Task: estimate the PBEsol result for the (010) surface plane of V3W2Mo3 in Immm, orthorhombic (6.5 Å thick film).
Answer: E_vac − EF 4.84 eV

Q: What does PBEsol give for the (11-20) surface plane of MnNiF6 in R-3, rhombohedral (7.4 Å thick film)?
A: The E_vac − EF is 7.99 eV.

Q: What does r2SCAN give for the (010) surface plane of Ti2PtAl3 in Cmmm, orthorhombic (12.0 Å thick film)?
A: The E_vac − EF is 4.11 eV.

Task: estimate the HISS result for the (010) surface plane of V4Ni2P3 in Amm2, orthorhombic (20.9 Å thick film).
Answer: E_vac − EF 4.16 eV

Q: What does HSE03 give for the (010) surface of Ag3SiTe4 in Pmn21 (7.6 Å film)?
A: The E_vac − EF is 5.51 eV.

Task: estimate the r2SCAN result for the (101) surface plane of Nb4Ir5Zn in P4/mmm, tetragonal (8.5 Å thick film).
Answer: E_vac − EF 4.18 eV

Q: What does HSEsol give for the (100) surface of Sc3Zn7Ga2 in C2/m (8.5 Å film)?
A: The E_vac − EF is 3.77 eV.

Q: What does r2SCAN+SOC give for the (101) surface plane of RhCu2Al3 in P4/mmm, tetragonal (11.4 Å thick film)?
A: The E_vac − EF is 4.38 eV.

Task: estimate the HSE06 result for the (110) surface of Mg2AuAg in Fm-3m (6.9 Å film).
Answer: E_vac − EF 3.98 eV

Task: estimate the HISS result for the (11-20) surface of SrYZn2Ga2 in P-3m1 (8.9 Å film).
Answer: E_vac − EF 3.61 eV

Q: What does HSE06 give for a (11-20) film of CsPtF6 (about 8 Å thick (on the ordered crystal's own axes), with Br for the outermost F)?
A: The E_vac − EF is 6.70 eV.

Q: What does HISS give for the (110) surface plane of RhIr2Te6 in C2/m, monoclinic (7.9 Å thick film)?
A: The E_vac − EF is 5.32 eV.

Task: estimate the HSE06 result for the (010) surface plane of Ag3Al5 in Cm, monoclinic (5.8 Å thick film).
Answer: E_vac − EF 4.22 eV

Q: What does r2SCAN give for the (11-20) surface plane of BaSrPd2P2 in P-3m1, trigonal (8.3 Å thick film)?
A: The E_vac − EF is 3.30 eV.

Q: What does r2SCAN+SOC give for the (010) surface plane of Zr2Ta3Si4 in P21/c, monoclinic (3.4 Å thick film)?
A: The E_vac − EF is 3.96 eV.

Q: What does HSE06 give for the (010) surface plane of Sc6Zn5Sn in Cmmm, orthorhombic (14.2 Å thick film)?
A: The E_vac − EF is 3.82 eV.

Q: What does HSE06 give for the (11-20) surface of VHfNbC3 in P3m1 (4.7 Å film)?
A: The E_vac − EF is 3.88 eV.

Q: What does vdW-DF3-opt1 give for a (100) film of Sc2Te (around 8 Å in thickness)?
A: The E_vac − EF is 3.73 eV.

Task: estimate the OFR2 result for the (101) surface plane of IrCoGe4 in P4/mmm, tetragonal (13.3 Å thick film).
Answer: E_vac − EF 4.66 eV

Task: estimate the WC result for the (11-20) surface plane of Fe5Si in P-3m1, trigonal (7.9 Å thick film).
Answer: E_vac − EF 4.74 eV

Q: What does PBEsol give for the (110) surface of TiTaMo2 in P4mm (6.7 Å film)?
A: The E_vac − EF is 4.73 eV.

Task: estimate the r2SCAN result for a (10-11) film of iron monostannide (FeSn) (around 8 angstroms thick, outermost tin swapped out for lead) (remark: doubtful).
Answer: E_vac − EF 4.13 eV

Q: What does optB88-vdW give for a (110) film of PtAl (around 9 angstroms thick, outermost aluminum swapped out for indium)?
A: The E_vac − EF is 4.21 eV.

Task: estimate the HSE06 result for the (10-10) surface of C14 TiZn2 in P63/mmc (8.6 Å film).
Answer: E_vac − EF 4.07 eV

Q: What does BEEF-vdW give for a sheet of Hf3SnSe6Te2 in Cm (2 layers) (remark: doubtful)?
A: The E_vac − EF is 5.63 eV.

Task: estimate the r2SCAN result for a (100) film of CaZn2Al2 (about 8 Å thick, with Si for the outermost Al).
Answer: E_vac − EF 3.93 eV

Task: estimate the PBEsol result for a sheet of UNI (remark: doubtful).
Answer: E_vac − EF 3.98 eV

Task: estimate the PBEsol result for a (110) film of Hf4C3N (~11 Å slab cut parallel to {100} of the cubic parent structure, with O occupying the outermost C sites).
Answer: E_vac − EF 2.71 eV

Q: What does PBEsol give for a (110) film of TaNbVW (around 11 angstroms thick, outermost niobium swapped out for hafnium)?
A: The E_vac − EF is 4.63 eV.

Q: What does HSE06 give for the (100) surface plane of Ni4Cu3 in I4/mmm, tetragonal (4.9 Å thick film) (remark: doubtful)?
A: The E_vac − EF is 4.07 eV.

Q: What does PBEsol give for the (100) surface of CrMnAl in I4mm (5.7 Å film) (remark: doubtful: the cell's symmetry or starting geometry may have kept it from a lower structure)?
A: The E_vac − EF is 4.46 eV.

Q: What does BLYP give for a (100) film of SrMgAg5 (around 7 angstroms thick, outermost silver swapped out for lithium)?
A: The E_vac − EF is 1.87 eV.